Si(110) slab with the remaining surface sites capped by H atoms, reaction Ge2H5* + H* → GeH2* + GeH4(g) (elimination from an adsorbed fragment; the group's GeH3 leaves with the other site's H, and its Ge atom bonds to that site) at two bonded surface atoms (Ge-Ge2H5 and Ge-H), slab area 1.25 nm² per cell | RPBE//r2SCAN+rVV10 (remark: not checked against measurements) | ΔE_rxn (to separated products) 1.31 eV | reaction energy with the products still adsorbed 1.44 eV | gaseous product desorption energy -0.12 eV
surface reaction cyclo[CCCH2CH2CCCH2CH2](ads) → cyclo[CCCH2CH2CCCH2CH](ads) + H(ads) on Ir(100) | RPBE//rev-vdW-DF2 (remark: not checked against measurements) | energy change of the surface reaction, each species adsorbed on its own -0.09 eV
otherwise clean AlN(11-20), reaction C2H5* + H* → C2H6(g) (recombinative desorption) at two bonded surface atoms (Al-C2H5 and N-H), 1.07 nm² cell | rev-vdW-DF2//r2SCAN+rVV10 (remark: not checked against measurements) | ΔE_rxn (to separated products) 0.62 eV
unpassivated Ge(100) p(2×2) surface with buckled dimers, reaction Ti(NMe2)4 → Ti(NMe2)3* + NMe2* (dissociative adsorption), periodic surface cell, 1.28 nm² | RPBE//r2SCAN+rVV10 (remark: not checked against measurements) | overall reaction energy, from the separated reactants to the product 0.33 eV | energy change from the separated reactants to the product, at the best site located 0.49 eV
chlorinated α-Al2O3(0001) bearing 5.1 nm⁻² terminal Cl and 5.1 nm⁻² bridging OH, reaction O-H* + BCl3 → O-BCl2* + HCl (first ligand exchange), slab area 1.37 nm² per cell | r2SCAN+rVV10 (remark: not checked against measurements; other bonds change too) | ΔE_rxn (separated reactants → separated products) 0.94 eV | energy of reaction with all products still adsorbed, relative to the isolated reactants 0.80 eV | gaseous product desorption energy 0.14 eV
Si(100)-(2×1), with one H on each dimer atom, reaction Si-H* + SiH2(NMe2)2 → Si-SiH2(NMe2)* + HNMe2 (ligand exchange on a hydrogen-ended surface), 1.18 nm² cell | RPBE//r2SCAN+rVV10 (remark: not checked against measurements; the by-product is still bonded) | energy of reaction with all products still adsorbed, relative to the isolated reactants 1.30 eV
elementary step cyclo[CH(O)CHCHCH2CHCH]* + O* -> cyclo[CH(O)CHCHCHCHCH]* + OH* on the Rh(100) surface | RPBE//rev-vdW-DF2 (remark: not checked against measurements) | energy change of the surface reaction, each species adsorbed on its own -0.39 eV
Si3H8* → SiH3SiH2* + SiH3* on tetragonal WSi2(112) (Si-terminated) with 14.5 Si/nm² preadsorbed, cell cross-section 1.24 nm^2 | optB88-vdW//rev-vdW-DF2 (remark: not checked against measurements; the surface itself rearranges; the layer rearranges into a lower form than its reference; an adsorbed state may be short-lived; the search may have missed a lower arrangement of the layer) | energy change of the surface reaction, each species adsorbed on its own -1.66 eV